Computed values

Task: estimate the PBEsol result for Fr2KYI6 (Fm-3m) (fixed Fr2KYBr6 cell).
Answer: softest optical mode frequency at q = 0 (negative if unstable) -33.49 1/cm, mean clamped-ion dielectric constant 4.157, polarization-averaged long-wavelength refractive index 2.039 and double refraction (ne − no) 0.000